[GGA-PBEsol] Pd8Al in I4/mmm: volume = 14.4 Å³ per atom
[GGA-PBEsol] ZnBAsO5 in P3121: volume = 10.3 Å³ per atom